Within GGA-PBEsol, the (100) surface plane of orthorhombic ordered Mg₀.₅Zn₀.₅O in Pmma, orthorhombic (10.6 Å thick) is found to have an E_surf of 0.88 J/m^2.

The (110) surface plane of tetragonal intermetallic Mg₄ZnGa in P4/mmm, tetragonal (9.2 Å thick) was studied in vdW-DF-C09 (remark: doubtful: it includes the strain energy of another functional's geometry), where its E_surf equals 0.96 J/m^2.

Within HSE, the (010) surface plane of monoclinic magnesium copper indium telluride (MgCuInTe₃) in Cm, monoclinic (8.9 Å thick) is found to have an E_surf of 0.30 J/m^2.

Within HSE, the (010) surface plane of monoclinic Ga₂AlAsSe₃ in Cm, monoclinic (3.9 Å thick) is found to have an E_surf of 0.35 J/m^2.

The (110) surface plane of orthorhombic cesium platinum telluride (Cs₂Pt₃Te₄) in Fmmm, orthorhombic (9.0 Å thick) was studied in GGA-PBEsol, where its E_surf equals 0.72 J/m^2.

The (101̄0) surface plane of hexagonal hafnium thallium carbide (Hf₂TlC) in P6₃/mmc, hexagonal (11.5 Å thick) was studied in GGA-PBEsol, where its E_surf equals 2.48 J/m^2.

The (001) surface plane of tetragonal intermetallic Ir₂Rh in I4₁/amd, tetragonal (11.4 Å thick) was studied in GGA-PBEsol, where its E_surf equals 3.06 J/m^2.

Within PET-OMat-S (machine-learned potential), the (10-10) surface of YTaN2 in R-3m (3.7 Å film) is found to have an E_surf of 1.70 J/m^2.

Within MACE-MPA-0 (machine-learned potential), the (112̄0) surface plane of rhombohedral Ga₃B₂NP₄ in R3m, rhombohedral (6.9 Å thick) is found to have an E_surf of 0.47 J/m^2.

Within DFT-LDA, the (001) surface plane of tetragonal intermetallic Ru₅Pt₄ in I4/mmm, tetragonal (3.8 Å thick) (remark: doubtful: it includes the strain energy of another functional's geometry) is found to have an E_surf of 3.21 J/m^2.

Within r²SCAN, the (001) surface plane of cubic calcium indium fluoride (CaInF₆) in Fm3̄m, cubic (4.3 Å thick) is found to have an E_surf of 0.34 J/m^2.

The (110) surface plane of tetragonal intermetallic Ca₅RhPd₄ in P4/mmm, tetragonal (9.9 Å thick) was studied in r²SCAN, where its E_surf equals 0.88 J/m^2.

Within r²SCAN, the (110) surface plane of tetragonal intermetallic MoCo₃Al₂ in P4/mmm, tetragonal (7.7 Å thick) (remark: doubtful: it includes the strain energy of another functional's geometry) is found to have an E_surf of 2.71 J/m^2.

Within vdW-DF3-opt2, the (010) surface plane of monoclinic hafnium nickel silicide (Hf₂NiSi₂) in C2/m, monoclinic (7.7 Å thick) (remark: doubtful: it includes the strain energy of another functional's geometry) is found to have an E_surf of 2.62 J/m^2.

The (110) surface plane of tetragonal intermetallic Ir₄RhAl₅ in P4/mmm, tetragonal (8.5 Å thick) was studied in GGA-PBEsol, where its E_surf equals 2.16 J/m^2.

Within MACE-MPA-0 (machine-learned potential), the (110) surface plane of tetragonal lithium iridium oxide (Li₄IrO₄) in I4/m, tetragonal (10.1 Å thick) (remark: not the ground state) is found to have an E_surf of 0.58 J/m^2.

Within GGA-PBEsol, the (001) surface plane of monoclinic ordered Ge₀.₅Si₀.₅O₂ in P2₁/c, monoclinic (9.4 Å thick) is found to have an E_surf of 1.84 J/m^2.

The (001) surface plane of tetragonal Co₂Ge (dicobalt germanide) in P4/nmm, tetragonal (17.5 Å thick) was studied in SevenNet-l3i5 (machine-learned potential), where its E_surf equals 1.19 J/m^2.

The (100) surface plane of tetragonal calcium palladium gallium germanide (CaPdGa₂Ge) in I4mm, tetragonal (8.2 Å thick) was studied in vdW-DF3-opt1, where its E_surf equals 1.03 J/m^2.

The (112̄0) surface plane of trigonal La₃Te₂S in P3̄m1, trigonal (8.6 Å thick) was studied in GGA-PBEsol, where its E_surf equals 0.87 J/m^2.

Within PET-OMat-S (machine-learned potential), the (100) surface plane of tetragonal intermetallic FePtNi₂ in I4/mmm, tetragonal (5.5 Å thick) is found to have an E_surf of 2.21 J/m^2.

The (110) surface plane of cubic K₂GeF₆ (potassium hexafluorogermanate) in Fm3̄m, cubic (11.6 Å thick) was studied in WC (remark: doubtful: it includes the strain energy of another functional's geometry), where its E_surf equals 0.20 J/m^2.

The (100) surface plane of orthorhombic calcium magnesium germanide (CaMgGe) in Pnma, orthorhombic (7.4 Å thick) was studied in HSE03+SOC, where its E_surf equals 0.85 J/m^2.

Within GGA-PBEsol, the (111) surface of vacancy-ordered double perovskite K2TiCl6 in Fm-3m (11.2 Å film) is found to have an E_surf of 0.06 J/m^2.

The (100) surface of Hf2Si in I4/mcm (13.0 Å film) was studied in PET-OMat-S (machine-learned potential), where its E_surf equals 2.35 J/m^2.

Within HSE, the (010) surface plane of OII-hafnium oxide (8.2 Å thick) is found to have an E_surf of 1.36 J/m^2.

The (110) surface plane of tetragonal intermetallic RhCo₄ in I4/mmm, tetragonal (5.4 Å thick) was studied in r²SCAN, where its E_surf equals 2.35 J/m^2.

The (101̄0) surface plane of trigonal ordered TaW₄.₅Mo₀.₅ in P3̄m1, trigonal (7.8 Å thick) was studied in PET-MAD-S 1.6 (machine-learned potential), where its E_surf equals 3.68 J/m^2.

The (101) surface plane of tetragonal intermetallic Nb₄Mo in I4/m, tetragonal (8.8 Å thick) was studied in HISS (remark: doubtful: it includes the strain energy of another functional's geometry), where its E_surf equals 2.93 J/m^2.

The (101̄0) surface plane of hexagonal Ti₃Sn (10.1 Å thick) was studied in GGA-PBEsol, where its E_surf equals 1.74 J/m^2.

Within GGA-PBEsol, the (001) surface plane of tetragonal intermetallic RhIn₄ in P4/mmm, tetragonal (6.0 Å thick) is found to have an E_surf of 0.71 J/m^2.

The (100) surface plane of tetragonal Tl₂PtCl₅Br in I4mm, tetragonal (13.8 Å thick) was studied in r²SCAN, where its E_surf equals 0.11 J/m^2.